SevenNet-l3i5 (machine-learned potential) gives PdNiGe2 in Pmc21 a formation energy from the elements of -0.4 eV per atom.